r2SCAN+U gives RbFe(SO$_{4}$)$_{2}$ [C2/m] a net magnetic moment of 0.0 μB per atom.
r²SCAN predicts that Cr$_{2}$Ir [Fd-3m] has a net magnetic moment of 0.0 μB per atom.